DFT results

## CdTi₂Se₄ (No. 227)
DFT (r2SCAN) results
rigidity modulus: 21 GPa
elastic modulus (E): 58 GPa